Calculated properties

interstitial N at the coincidence interface of tetragonal MoSi2(110) with N-terminated wurtzite AlN(000-1), one solute atom per 0.71 nm², matched at 4:9 surface cells, rotated by 0.1°, AlN strained by -2.8% and -3.1% / r2SCAN (remark: not checked against measurements; an idealized interface, with no sites tried inside the AlN; the conductor would break within itself first; the fracture surfaces are metastable; includes a transfer of charge that parted faces wouldn't have) / free-surface segregation energy from an interstitial site in bulk MoSi2 (negative if bound), solute on the AlN fracture surface -3.11 eV
interstitial O at the coincidence interface of tetragonal MoSi2(110) with Ti(0001), one solute atom per 0.71 nm², matched at 4:9 surface cells, rotated by 0.1°, Ti strained by 2.8% and 2.5% / r2SCAN (remark: not checked against measurements; an idealized interface, with no sites tried inside the Ti; the conductor would break within itself first) / free-surface segregation energy from an interstitial site in bulk MoSi2 (negative if bound), solute on the MoSi2 fracture surface -4.77 eV
interstitial C at the coincidence interface of tetragonal MoSi2(110) with two sheets of graphene, 1 solute per 0.71 nm², 4:13 surface-cell coincidence, twist 13.9°, graphene strain 2.1% and 1.8% / r²SCAN+rVV10 (remark: not checked against measurements; an idealized interface, with no sites tried inside the graphene; may not be fully relaxed) / free-surface segregation energy from an interstitial site in bulk MoSi2 (negative if bound), solute on the MoSi2 fracture surface -4.28 eV